DFT results

Sr$_{2}$CoO$_{3}$Cl (P2$_{1}$/m) was studied in r2SCAN+U and HSE06, where its high-frequency relative permittivity equals 4.24, its ionic contribution to the dielectric constant equals 10.7, its refractive index n equals 2.06, its birefringence equals 0.168, its R (below E$_{g}$) equals 0.120 and its clamped-ion polarisability equals 13.6 Å³ per formula unit.
Ba$_{2}$ZnAs$_{2}$ (Ibam) (T = 300 K) was studied in r2SCAN+rVV10, where its median MFP of heat-carrying phonons equals 23 nm, its median v$_{g}$ of heat-carrying phonons equals 1.8 km s⁻¹ and its median heat-carrier lifetime equals 10 ps.
NaP (P2$_{1}$2$_{1}$2$_{1}$) was studied in r²SCAN, where its maximum longitudinal piezoelectric stress coefficient equals 0.05 C/m², its hydrostatic piezoelectric strain coefficient (magnitude) equals 0.0 pC/N, its maximum k_t² equals 0.1 %, its square of the largest thickness-shear coupling factor k equals 2.2 %, its highest transverse thin-film piezoelectric coefficient e$_{31}$,f equals 0.37 C/m² and its maximum piezoelectric energy-harvesting figure of merit (FOM) equals 1.1 GPa.
Within r2SCAN + SOC, conduction electrons in Pb$_{6}$Se$_{5}$ (C2/m) (remark: The undoped crystal's own electrons and holes change the coefficient by 10 μV/K or more up to 10²¹ per cm³ at 300 K, up to 10²¹ at 600 K and up to 10²¹ at 900 K, and the second set's often at heavier doping and lower temperature too. Those values hang on the overlap, and on giving electrons and holes the same relaxation time. r2SCAN can close a real gap. HSE06 gives these bands no gap) is found to have a Seebeck coefficient S at T = 900 K and doping concentration 1e+18 cm⁻³ of -9 uV/K, a Seebeck coefficient S at T = 900 K and doping concentration 1e+19 cm⁻³ of -10 uV/K, a Seebeck coefficient S at T = 900 K and doping concentration 1e+20 cm⁻³ of -15 uV/K and a Seebeck coefficient S at T = 900 K and doping concentration 1e+21 cm⁻³ of -39 uV/K.